Simulation summary

We ran PBEsol on rescaled r2SCAN geometries on an extra N atom in amorphous Ta36Si14N50 (in one cell, at the highest saddle of the easiest endless path, with nearby atoms Si 1.66, Ta 2.03, Ta 2.05 Å away, without zero-point energy) (remark: not checked against measurements; a cell of the glass isn't fully settled; exchange with the host's own atoms wasn't searched, and may be easier; for H in metallic glasses such barriers are mostly above the measured ones; a learned potential made the glass) and found that its activation energy of permeation (per atom, from N2 gas) is 0.92 eV and its activation energy of diffusion is 2.71 eV. When an extra Cl atom in amorphous TaN (in one cell, at the highest saddle of the easiest endless path, with nearby atoms Ta 2.29, Ta 2.32, N 2.46, N 2.50, N 2.58, Ta 2.63 Å away, without zero-point energy) is calculated with r2SCAN (remark: not checked against measurements; an unconverged hop may be higher; for H in metallic glasses such barriers are mostly above the measured ones; a learned potential made the glass), the activation energy of permeation (per atom, from Cl2 gas) is 4.18 eV and the activation energy of diffusion is 5.19 eV. When an additional H atom in a-TaN (in one cell, at the highest saddle of the easiest endless path, with nearby atoms Ta 1.73, Ta 1.80, N 1.88 Å away, without zero-point energy) is calculated with PBEsol on rescaled r2SCAN geometries (remark: not checked against measurements; for H in metallic glasses such barriers are mostly above the measured ones; a learned potential made the glass), the activation energy of permeation (per atom, from H2 gas) is 0.76 eV and the activation energy of diffusion is 1.19 eV. When an additional O atom in a-Mo₂C (in one cell, at the highest saddle of the easiest endless path, with nearby atoms Mo 1.96, Mo 1.99, Mo 2.16, C 2.24, Mo 2.40 Å away, without zero-point energy) is calculated with RPBE on rescaled r2SCAN geometries (remark: not checked against measurements; for H in metallic glasses such barriers are mostly above the measured ones; a learned potential made the glass), the activation energy of permeation (per atom, from triplet O2 gas) is 0.56 eV and the activation energy of diffusion is 2.38 eV. We ran RPBE on rescaled r2SCAN geometries on an additional O atom in a-TiN (in one cell, at the highest saddle of the easiest endless path, with nearby atoms Ti 1.90, Ti 1.95, Ti 1.97, Ti 2.13 Å away, without zero-point energy) (remark: not checked against measurements; for H in metallic glasses such barriers are mostly above the measured ones; a learned potential made the glass) and found that its activation energy of permeation (per atom, from triplet O2 gas) is -0.96 eV. When an additional H atom in a-Ta₃₆Si₁₄N₅₀ (in one cell, at the highest saddle of the easiest endless path, with nearby atoms N 1.24, N 1.44, Ta 2.02 Å away, without zero-point energy) is calculated with PBEsol on rescaled r2SCAN geometries (remark: not checked against measurements; for H in metallic glasses such barriers are mostly above the measured ones; a learned potential made the glass), the activation energy of permeation (per atom, from H2 gas) is 0.70 eV and the activation energy of diffusion is 1.21 eV. When an additional H atom in a-Ta₂N (in one cell, at the highest saddle of the easiest endless path, with nearby atoms Ta 1.80, Ta 1.89, Ta 1.94 Å away, without zero-point energy) is calculated with PBEsol on rescaled r2SCAN geometries (remark: not checked against measurements; for H in metallic glasses such barriers are mostly above the measured ones; a learned potential made the glass), the activation energy of permeation (per atom, from H2 gas) is -0.05 eV and the activation energy of diffusion is 0.69 eV. We ran PBEsol on rescaled r2SCAN geometries on an extra F atom in amorphous TiN (mean over cells, without zero-point energy) (remark: not checked against measurements; a cell of the glass isn't fully settled; for H in metallic glasses such barriers are mostly above the measured ones; a learned potential made the glass) and found that its activation energy of permeation (per atom, from F2 gas) is -1.29 eV. We ran r2SCAN on an extra C atom in amorphous Ta36Si14N50 (in one cell, at the highest saddle of the easiest endless path, with nearby atoms N 1.42, Si 1.83, Ta 2.10, Ta 2.11, Ta 2.26 Å away, without zero-point energy) (remark: not checked against measurements; for H in metallic glasses such barriers are mostly above the measured ones; a learned potential made the glass) and found that its activation energy of permeation (per atom, from diamond) is 2.86 eV. We ran r2SCAN on an extra F atom in amorphous Ta4N5 (in one cell, at the highest saddle of the easiest endless path, with nearby atoms Ta 2.01, Ta 2.09, N 2.18, Ta 2.31 Å away, without zero-point energy) (remark: not checked against measurements; an unconverged hop may be higher; for H in metallic glasses such barriers are mostly above the measured ones; a learned potential made the glass) and found that its activation energy of permeation (per atom, from F2 gas) is -1.58 eV. When an additional F atom in a-Ti₃₅Al₁₅N₅₀ (mean over cells, without zero-point energy) is calculated with r2SCAN (remark: not checked against measurements; the glass itself settled at a saddle, which makes this unsure; for H in metallic glasses such barriers are mostly above the measured ones; a learned potential made the glass), the activation energy of permeation (per atom, from F2 gas) is -2.32 eV. When an additional O atom in a-Ir₄₅Ta₅₅ (in one cell, at the highest saddle of the easiest endless path, with nearby atoms Ta 1.96, Ta 2.00, Ta 2.01, Ir 2.19 Å away, without zero-point energy) is calculated with RPBE on rescaled r2SCAN geometries (remark: not checked against measurements; for H in metallic glasses such barriers are mostly above the measured ones; a learned potential made the glass), the activation energy of permeation (per atom, from triplet O2 gas) is -1.04 eV and the activation energy of diffusion is 2.23 eV. We ran RPBE on rescaled r2SCAN geometries on an additional H atom in a-Mo₂C (mean over cells, without zero-point energy) (remark: not checked against measurements; for H in metallic glasses such barriers are mostly above the measured ones; a learned potential made the glass) and found that its activation energy of permeation (per atom, from H2 gas) is 0.74 eV and its activation energy of diffusion is 0.72 eV. When an extra O atom in amorphous W36Si14N50 (in one cell, at the highest saddle of the easiest endless path, with nearby atoms W 2.01, W 2.03, W 2.06, Si 2.11, N 2.23 Å away, without zero-point energy) is calculated with RPBE on rescaled r2SCAN geometries (remark: not checked against measurements; for H in metallic glasses such barriers are mostly above the measured ones; a learned potential made the glass), the activation energy of permeation (per atom, from triplet O2 gas) is -0.21 eV and the activation energy of diffusion is 3.39 eV. We ran RPBE on rescaled r2SCAN geometries on an additional N atom in a-TaN (in one cell, at the highest saddle of the easiest endless path, with nearby atoms Ta 1.93, Ta 1.97, Ta 1.98 Å away, without zero-point energy) (remark: not checked against measurements; exchange with the host's own atoms wasn't searched, and may be easier; for H in metallic glasses such barriers are mostly above the measured ones; a learned potential made the glass) and found that its activation energy of permeation (per atom, from N2 gas) is 1.57 eV and its activation energy of diffusion is 2.95 eV. When an additional O atom in a-Ta₅₀C₂₅N₂₅ (mean over cells, without zero-point energy) is calculated with RPBE on rescaled r2SCAN geometries (remark: not checked against measurements; a saddle's energy may be too low, if the glass itself settled; for H in metallic glasses such barriers are mostly above the measured ones; a learned potential made the glass), the activation energy of permeation (per atom, from triplet O2 gas) is -0.98 eV. When an additional C atom in a-W₂N (in one cell, at the highest saddle of the easiest endless path, with nearby atoms W 1.92, W 1.99, W 2.01 Å away, without zero-point energy) is calculated with RPBE on rescaled r2SCAN geometries (remark: not checked against measurements; for H in metallic glasses such barriers are mostly above the measured ones; a learned potential made the glass), the activation energy of permeation (per atom, from diamond) is 1.79 eV. We ran PBEsol on rescaled r2SCAN geometries on an additional B atom in a-Ta₂N (in one cell, at the highest saddle of the easiest endless path, with nearby atoms N 1.55, Ta 2.19, Ta 2.20, Ta 2.31, Ta 2.33, Ta 2.34, Ta 2.77 Å away, without zero-point energy) (remark: not checked against measurements; an unconverged hop may be higher; for H in metallic glasses such barriers are mostly above the measured ones; a learned potential made the glass) and found that its activation energy of permeation (per atom, from α-rhombohedral B) is 1.46 eV and its activation energy of diffusion is 2.56 eV. When an additional H atom in a-MoN (in one cell, at the highest saddle of the easiest endless path, with nearby atoms Mo 1.70, Mo 1.76, Mo 1.78, N 1.92 Å away, without zero-point energy) is calculated with RPBE on rescaled r2SCAN geometries (remark: not checked against measurements; for H in metallic glasses such barriers are mostly above the measured ones; a learned potential made the glass), the activation energy of permeation (per atom, from H2 gas) is 1.30 eV and the activation energy of diffusion is 1.37 eV. We ran r2SCAN on an extra O atom in amorphous Al60Ti40 (in one cell, at the highest saddle of the easiest endless path, with nearby atoms Al 1.83, Ti 1.91, Ti 1.98, Al 2.00 Å away, without zero-point energy) (remark: not checked against measurements; for H in metallic glasses such barriers are mostly above the measured ones; a learned potential made the glass) and found that its activation energy of permeation (per atom, from triplet O2 gas) is -2.98 eV and its activation energy of diffusion is 2.01 eV. When an extra O atom in amorphous Ti42Si8N50 (in one cell, at the highest saddle of the easiest endless path, with nearby atoms Ti 2.01, Si 2.02, Ti 2.03 Å away, without zero-point energy) is calculated with PBEsol on rescaled r2SCAN geometries (remark: not checked against measurements; for H in metallic glasses such barriers are mostly above the measured ones; a learned potential made the glass), the activation energy of permeation (per atom, from triplet O2 gas) is -2.53 eV and the activation energy of diffusion is 1.90 eV. When an extra F atom in amorphous Ti37Al27C36 (mean over cells, without zero-point energy) is calculated with r2SCAN (remark: not checked against measurements; a cell of the glass isn't fully settled; for H in metallic glasses such barriers are mostly above the measured ones; a learned potential made the glass), the activation energy of permeation (per atom, from F2 gas) is -2.49 eV. We ran PBEsol on rescaled r2SCAN geometries on an extra C atom in amorphous Ta2N (mean over cells, without zero-point energy) (remark: not checked against measurements; an unconverged hop may be higher; for H in metallic glasses such barriers are mostly above the measured ones; a learned potential made the glass) and found that its activation energy of permeation (per atom, from diamond) is 1.29 eV and its activation energy of diffusion is 2.58 eV. We ran PBEsol on rescaled r2SCAN geometries on an additional N atom in a-MoN (mean over cells, without zero-point energy) (remark: not checked against measurements; the glass itself settled at a saddle, which makes this unsure; one hop may have a higher saddle; the chain of hops may not join up in DFT; leaves out a cell with no converged saddle; exchange with the host's own atoms wasn't searched, and may be easier; for H in metallic glasses such barriers are mostly above the measured ones; a learned potential made the glass) and found that its activation energy of permeation (per atom, from N2 gas) is 1.69 eV. We ran RPBE on rescaled r2SCAN geometries on an extra O atom in amorphous Ta50N32O18 (in one cell, at the highest saddle of the easiest endless path, with nearby atoms Ta 1.99, Ta 2.02, Ta 2.08 Å away, without zero-point energy) (remark: not checked against measurements; exchange with the host's own atoms wasn't searched, and may be easier; for H in metallic glasses such barriers are mostly above the measured ones; a learned potential made the glass) and found that its activation energy of permeation (per atom, from triplet O2 gas) is -1.03 eV and its activation energy of diffusion is 2.65 eV. We ran PBEsol on rescaled r2SCAN geometries on an extra H atom in amorphous Ti35Al15N50 (in one cell, at the highest saddle of the easiest endless path, with nearby atoms Ti 1.69, Al 1.88, N 2.06 Å away, without zero-point energy) (remark: not checked against measurements; one hop may have a higher saddle; for H in metallic glasses such barriers are mostly above the measured ones; a learned potential made the glass) and found that its activation energy of permeation (per atom, from H2 gas) is 1.28 eV and its activation energy of diffusion is 1.99 eV. When an additional H atom in a-TiN (in one cell, at the highest saddle of the easiest endless path, with nearby atoms N 1.31, N 1.37, Ti 2.07, Ti 2.13, Ti 2.36, Ti 2.54, Ti 2.58 Å away, without zero-point energy) is calculated with RPBE on rescaled r2SCAN geometries (remark: not checked against measurements; for H in metallic glasses such barriers are mostly above the measured ones; a learned potential made the glass), the activation energy of permeation (per atom, from H2 gas) is 1.43 eV and the activation energy of diffusion is 1.98 eV. When an additional Cl atom in a-Ru₅₀Ta₅₀ (in one cell, at the highest saddle of the easiest endless path, with nearby atoms Ru 2.24, Ta 2.32, Ta 2.36, Ta 2.37, Ru 2.68, Ta 2.92 Å away, without zero-point energy) is calculated with PBEsol on rescaled r2SCAN geometries (remark: not checked against measurements; an unconverged hop may be higher; for H in metallic glasses such barriers are mostly above the measured ones; a learned potential made the glass), the activation energy of permeation (per atom, from Cl2 gas) is 2.59 eV. We ran RPBE on rescaled r2SCAN geometries on an additional H atom in a-Ru₅₀Ta₅₀ (mean over cells, without zero-point energy) (remark: the same calculation in r2SCAN missed its lab check on diffusion barriers; for H in metallic glasses such barriers are mostly above the measured ones; a learned potential made the glass) and found that its activation energy of permeation (per atom, from H2 gas) is 0.35 eV and its activation energy of diffusion is 0.50 eV. We ran r2SCAN on an additional H atom in a-Ti₆₀Ni₄₀ (mean over cells, without zero-point energy) (remark: this method missed its lab check on diffusion barriers; for H in metallic glasses such barriers are mostly above the measured ones; a learned potential made the glass) and found that its activation energy of permeation (per atom, from H2 gas) is -0.16 eV and its activation energy of diffusion is 0.64 eV. We ran RPBE on rescaled r2SCAN geometries on an additional O atom in a-Ru₃₇Ta₃₇N₂₆ (in one cell, at the highest saddle of the easiest endless path, with nearby atoms Ta 1.97, Ta 1.97, Ru 2.18 Å away, without zero-point energy) (remark: not checked against measurements; an unconverged hop may be higher; for H in metallic glasses such barriers are mostly above the measured ones; a learned potential made the glass) and found that its activation energy of permeation (per atom, from triplet O2 gas) is -0.59 eV and its activation energy of diffusion is 1.80 eV. We ran r2SCAN on an extra F atom in amorphous Ru50Ta50 (in one cell, at the highest saddle of the easiest endless path, with nearby atoms Ta 2.08, Ta 2.08, Ta 2.17, Ta 2.57, Ta 2.63 Å away, without zero-point energy) (remark: not checked against measurements; for H in metallic glasses such barriers are mostly above the measured ones; a learned potential made the glass) and found that its activation energy of permeation (per atom, from F2 gas) is -0.36 eV and its activation energy of diffusion is 1.65 eV.